Relaxed structures from a DFT study of the aqueous equilibrium [ZnI(H2O)5]⁺ + I⁻ ⇌ [ZnI2(H2O)2] + 3 H2O

They can include metastable forms and fragments. Learned potentials proposed many of the starting structures.

A dissolved species (4 H, 2 I, 2 O and 1 Zn atoms, singlet), relaxed in B3LYP-D4 in a continuum of water:
9
pbc="F F F"
Zn 0.562 0.668 -0.225
I -0.393 3.06 -0.372
I 3.017 0.025 -0.691
O -0.627 -0.569 -1.415
O 0.052 -0.103 1.647
H 0.232 -1.053 1.757
H -0.387 -1.511 -1.392
H -1.578 -0.537 -1.215
H -0.878 0.019 1.905

A dissolved species (6 H, 2 I, 3 O and 1 Zn atoms, singlet), relaxed in B3LYP-D4 in a continuum of water:
12
pbc="F F F"
Zn -0.374 0.129 0.225
I -1.129 2.631 0.496
I -1.605 -1.973 1.208
O -1.263 -0.122 -1.831
O 1.374 -0.189 -0.878
O 1.145 0.237 1.89
H 1.262 -0.762 -1.654
H -1.624 0.704 -2.193
H 0.99 -0.432 2.577
H -2.008 -0.745 -1.836
H 1.124 1.088 2.36
H 2.108 -0.565 -0.364

A dissolved species (8 H, 2 I, 4 O and 1 Zn atoms, singlet), relaxed in B3LYP-D4 in a continuum of water:
15
pbc="F F F"
Zn 0.014 0.147 0.087
I 0.297 -1.733 2.133
I -0.253 1.996 -1.954
O -1.342 1.292 1.351
O -1.69 -0.986 -0.707
O 1.404 -1.039 -1.129
O 1.689 1.272 0.911
H -1.619 -1.94 -0.537
H 2.211 1.724 0.227
H -2.06 1.715 0.852
H 1.203 -1.013 -2.08
H -1.782 0.738 2.018
H -1.776 -0.901 -1.672
H 2.319 0.705 1.386
H 1.385 -1.98 -0.887

A dissolved species (6 H, 2 I, 3 O and 1 Zn atoms, singlet), relaxed in B3LYP-D4 in a continuum of water:
12
pbc="F F F"
Zn -0.619 0.365 0
I -2.877 -0.755 -0.735
I -0.249 2.84 0.796
O 1.078 -0.886 -0.08
O -0.754 -0.437 2.093
O -0.003 0.825 -2.112
H 0.018 -0.223 2.642
H 1.505 -1.055 0.776
H 0.858 1.273 -2.168
H -0.829 -1.405 2.131
H 0.089 0.036 -2.671
H 1.783 -0.576 -0.673

A dissolved species with 12 outer waters (30 H, 2 I, 15 O and 1 Zn atoms, singlet), relaxed in B3LYP-D4 in a continuum of water:
48
pbc="F F F"
Zn -1.071 -1.108 1.211
I -2.229 1.315 1.382
I -2.31 -3.226 2.291
O -1.913 -1.483 -0.794
O 0.745 -1.425 0.296
O 0.177 -0.796 3.004
H 0.707 -1.915 -0.57
H -1.849 -0.666 -1.351
H -0.383 -0.819 3.817
H -2.875 -1.698 -0.731
H 0.683 0.054 3.041
H 1.414 -1.867 0.887
O 2.278 0.748 -0.519
H 1.868 1.555 -0.139
H 1.699 0.018 -0.199
O 0.98 2.825 0.848
H 1.045 3.782 0.706
H 0.022 2.625 0.861
O -1.483 0.775 -2.269
H -0.526 0.57 -2.46
H -1.47 1.424 -1.546
O 0.386 -2.457 -2.161
H -0.564 -2.359 -1.953
H 0.626 -1.607 -2.595
O 3.849 0.105 1.793
H 3.493 0.324 0.905
H 3.253 0.61 2.388
O 2.448 -2.275 2.188
H 3.052 -1.5 2.085
H 1.74 -1.937 2.772
O 1.055 0.132 -2.934
H 1.191 0.705 -3.726
H 1.614 0.481 -2.203
O -4.541 -2.191 -0.411
H -4.412 -2.563 0.48
H -5.111 -1.418 -0.271
O -1.529 -1.062 5.144
H -2.107 -1.716 4.711
H -2.094 -0.282 5.265
O -1.698 2.053 -4.741
H -1.98 2.973 -4.626
H -1.738 1.657 -3.838
O 1.761 1.443 3.092
H 1.509 2.067 2.37
H 1.765 1.965 3.908
O 1.007 1.698 -5.189
H 0.048 1.918 -5.087
H 1.468 2.549 -5.13

A dissolved species with 12 outer waters (28 H, 2 I, 14 O and 1 Zn atoms, singlet), relaxed in B3LYP-D4 in a continuum of water:
45
pbc="F F F"
Zn 2.126 0.538 -2.061
I 1.6 3.065 -2.462
I 4.581 -0.224 -2.558
O 0.871 -0.627 -3.175
O 1.584 -0.008 -0.178
H 1.736 -0.989 -0.053
H 1.021 -1.593 -2.963
H -0.087 -0.469 -2.96
H 0.602 0.141 -0.054
O 1.209 -3.172 -2.434
H 1.508 -3.072 -1.495
H 1.934 -3.631 -2.885
O 0.975 -3.082 2.574
H 1.584 -3.508 3.196
H 0.99 -2.12 2.812
O -1.027 0.423 0.086
H -1.211 1.383 -0.067
H -1.363 0.222 0.992
O -1.537 3.021 -0.623
H -2.125 2.81 -1.394
H -0.681 3.259 -1.026
O -2.3 4.244 1.698
H -3.022 4.864 1.516
H -2.067 3.852 0.821
O -1.765 0.016 2.686
H -2.334 -0.724 2.946
H -2.209 0.841 3.025
O 4.786 -2.683 0.122
H 4.905 -2.046 -0.609
H 5.167 -3.51 -0.211
O -2.971 2.178 -2.784
H -2.616 1.258 -2.745
H -3.926 2.087 -2.647
O -1.713 -0.267 -2.428
H -1.564 -0.167 -1.452
H -2.231 -1.08 -2.536
O 2.039 -2.626 0.1
H 3.02 -2.72 0.166
H 1.672 -2.9 0.978
O -2.875 2.323 3.548
H -2.716 3.026 2.866
H -3.839 2.264 3.631
O 0.955 -0.371 2.981
H -0.011 -0.183 2.914
H 1.326 -0.045 2.144

A dissolved species with 12 outer waters (32 H, 2 I, 16 O and 1 Zn atoms, singlet), relaxed in B3LYP-D4 in a continuum of water:
51
pbc="F F F"
Zn -0.097 -0.169 -1.354
I -0.229 2.662 -2.028
I -0.081 -3.105 -0.741
O -0.848 -0.665 -3.261
O 1.897 -0.32 -2.038
O 0.691 0.255 0.566
H 2.446 -0.999 -1.571
H -1.439 0.04 -3.628
H 0.022 0.345 1.293
H -1.433 -1.463 -3.25
H 1.245 1.081 0.626
H 2.416 0.517 -1.906
O -2.088 -0.046 -0.472
H -2.216 -0.709 0.249
H -2.182 0.825 -0.002
O -2.259 -1.791 1.668
H -1.688 -2.48 1.27
H -3.089 -2.237 1.897
O -2.149 2.244 1.01
H -1.645 1.809 1.729
H -1.486 2.729 0.486
O 2.231 -1.639 1.764
H 1.673 -0.981 1.273
H 1.714 -2.46 1.721
O 3.475 1.843 -1.505
H 3.117 2.105 -0.625
H 3.236 2.577 -2.092
O 1.472 -0.213 4.012
H 1.573 -0.659 4.866
H 1.813 -0.843 3.332
O -4.126 -0.417 -2.255
H -3.473 -0.245 -1.532
H -5.004 -0.314 -1.859
O 2.899 2.089 3.492
H 2.432 1.256 3.747
H 3.84 1.905 3.633
O 2.235 2.425 0.895
H 2.527 2.355 1.844
H 1.713 3.24 0.831
O -2.747 -2.665 -3.136
H -2.391 -3.1 -2.341
H -3.388 -1.998 -2.796
O -0.93 0.409 2.754
H -1.422 -0.421 2.576
H -0.178 0.171 3.343
O 3.644 -1.941 -0.662
H 3.254 -1.911 0.24
H 3.579 -2.871 -0.927
O -2.757 1.156 -4.086
H -2.402 1.905 -3.573
H -3.396 0.717 -3.479
